Calculated properties

| Compound | Space group | Case | Functional | Remark | Result | measured |
|---|---|---|---|---|---|---|
| 4H-silver(11-20) slab | No. 194 | slab thickness = 5.7 Å | EAM (force field) | - | specific surface energy 1.07 J/m^2 | Ag (Fm-3m): mean surface energy = 1.14 J/m² |
| WPtNi2(100) slab | No. 119 | slab thickness = 7.3 Å | vdW-DF-C09 | - | computed E_gap 0.00 eV | - |
| TiTaMoRu | F-43m | Hf substituting for Ta, 1 in 8 | r2SCAN+D3(BJ)-ATM | - | D(E) averaged from about 0.4 eV below to about 0.4 eV above E_F 0.688 states/eV per atom | - |
| Pb2O3 (lead sesquioxide) | No. 14 | (001) surface, slab thickness = 3.6 Å | GGA-PBEsol | - | specific surface energy 0.64 J/m^2 | - |
| YInSe3 | P21/m | (100) surface, 13.9 Å film | HSE | - | computed E_gap 2.59 eV | - |
| Ti2W5 | No. 166 | - | EAM (force field) | - | B_0 220 GPa | - |
| Ti2Ag3 | No. 129 | - | r2SCAN+SOC | - | D(E) averaged from about 0.2 eV below to about 0.2 eV above E_F 0.463 states/eV per atom; maximum local spin moment 0.611 μB; magnitude of the largest atomic orbital magnetic moment 0.004 μB | - |
| Nb2TiSe6 | - | isolated sheet | HSE12+SOC | - | D(E) averaged from about 0.4 eV below to about 0.4 eV above E_F 0.403 states/eV per atom | - |
| Mn7Fe9 | Pm-3m | Cr substituting for Fe (next to 8 Fe), 1 in 18 | r²SCAN | doubtful | D(E) averaged from about 0.4 eV below to about 0.4 eV above E_F 0.981 states/eV per atom; spin polarization near E_F 38.48 %; total spin magnetic moment of the cell 55.08 μB; maximum local spin moment 2.476 μB | - |
| Ba2Ag2Se3 | No. 2 | Pb-on-Ag substitution (Pb_{Ag}) (site 2 of 2), substitution level 1/8 | GGA-PBEsol | - | ΔE_sub 1.12 eV | - |
| ZrTa2 | No. 227 | neutral missing Zr atom (V_{Zr}), 24-atom host supercell, Ta-rich regime | r2SCAN+SOC | doubtful: it includes the strain energy of another functional's geometry | E_form 4.57 eV | - |
| Ir5In2Sn5 | No. 107 | Ge-on-In substitution (Ge_{In}), substitution level 1/6 | HSE | doubtful: the average over energy may be far from the value at the Fermi level itself, and can even change the other way | D(E) averaged from about 0.4 eV below to about 0.4 eV above E_F 0.326 states/eV per atom | - |
| Sc12TiAl3 | No. 123 | neutral Ti-on-Al antisite (Ti_{Al}) (site 2 of 2), 32-atom simulation cell, with respect to the elemental phases | GGA-PBEsol | - | E_form 1.74 eV | - |
| Mg2SnZnO4 | Pm | Li substituting for Mg (site 2 of 2), 25% Li | HSE | doubtful | computed widest gap in the density of states around E_F 0.638 eV | - |
| NbV5 | P-3m1 | (10-10) surface, 7.4 Å film | r²SCAN | - | mean nearest-neighbour distance 2.424 angstrom; extent of the slab's atomic coordinates along the surface normal 5.847 angstrom; min. internuclear distance 2.306 angstrom | - |
| m-zirconia | - | Zn-on-Zr substitution (Zn_{Zr}), substitution level 1/8 | r²SCAN | - | total spin magnetic moment of the cell 2 μB; maximum local spin moment 0.705 μB | - |
| BaMoO4 (barium molybdate) | No. 141 | P-on-O substitution (P_{O}), substitution level 1/32 | r²SCAN | doubtful | computed widest gap in the density of states around E_F 1.455 eV | undoped BaMoO4 (scheelite, I41/a): optical gap = 4.47 eV (powder, ball-milled 30 min at 850 rpm, crystallite size 27 nm, UV-Vis absorption) |
| CsRb3Sc4S8 | No. 160 | - | GGA-PBEsol | - | low-frequency dielectric constant 14.6 | - |
| Cr | Im-3m | - | r2SCAN+rVV10 | - | D(E) averaged from about 0.4 eV below to about 0.4 eV above E_F 0.676 states/eV per atom | - |
| MgCu2SiS2Se2(110) slab | No. 42 | slab thickness = 11.0 Å | N12-SX | - | computed minimum direct energy gap 2.266 eV | - |
| Co2PdNi | No. 156 | - | OFR2 | - | spin polarization near E_F -61.76 %; maximum local spin moment 1.912 μB | - |
| Rb2NaP | P63/mmc | - | r2SCAN+SOC | - | computed E_gap 0.64 eV | - |
| SrTiSn3(11-20) slab | No. 194 | slab thickness = 6.9 Å | GGA-PBEsol | - | WF 4.23 eV | - |
| Al3PAs2(10-10) slab | No. 186 | slab thickness = 6.9 Å | GGA-PBEsol | - | ionization energy 5.45 eV | - |